LaCoH6 (space group R-3m), -1.5% biaxial strain in the (0001) plane by r2SCAN → cell length a 4.468 Å, lattice constant c 11.47 Å, crystallographic density D_x 5.122 g/cm³, average distance from each atom to its closest neighbor 1.634 Å, shortest bond length from H to its first coordination sphere 1.513 Å, largest H–ligand distance in the first coordination shell 1.513 Å
LaNiCuGa (space group R3m) by r2SCAN → cell length a 4.219 Å, lattice constant c 14.73 Å, crystallographic density D_x 7.259 g/cm³, average distance from each atom to its closest neighbor 2.550 Å
LuSeF (space group Cmcm) by HSE06 → cell length a 5.510 Å, unit-cell edge length b 11.36 Å, lattice constant c 4.020 Å, crystallographic density D_x 7.204 g/cm³, average distance from each atom to its closest neighbor 2.420 Å, avg. distance from Lu to its 3 NNs 2.267 Å
TiNbMoZn (space group P4mm), -2% [001] uniaxial strain by r2SCAN → cell length a 3.278 Å, lattice constant c 5.905 Å, crystallographic density D_x 7.908 g/cm³, average distance from each atom to its closest neighbor 2.728 Å, shortest bond length from Mo to its first coordination sphere 2.727 Å, largest Mo–ligand distance in the first coordination shell 3.278 Å
ordered Sn0.125Ge0.875 (space group R3) by r2SCAN → cell length a 10.13 Å, lattice constant c 6.045 Å, crystallographic density D_x 5.818 g/cm³, average distance from each atom to its closest neighbor 2.479 Å
CdSnS2 (space group C2/m) by r2SCAN → cell length a 13.17 Å, unit-cell edge length b 3.992 Å, lattice constant c 6.929 Å, crystallographic density D_x 5.461 g/cm³, average distance from each atom to its closest neighbor 2.768 Å, conventional unit-cell parameter β 99.71 deg
ZrMnFeP2 (space group F222) by r2SCAN → cell length a 5.339 Å, unit-cell edge length b 5.341 Å, lattice constant c 9.025 Å, crystallographic density D_x 6.812 g/cm³, average distance from each atom to its closest neighbor 2.325 Å, avg. distance from Zr to its 16 NNs 2.929 Å
ordered Sc0.25In0.25Ga0.5N (space group P3m1) by r2SCAN → cell length a 3.357 Å, lattice constant c 10.86 Å, crystallographic density D_x 5.566 g/cm³, average distance from each atom to its closest neighbor 2.005 Å, shortest bond length from Ga to its first coordination sphere 1.939 Å, largest Ga–ligand distance in the first coordination shell 2.026 Å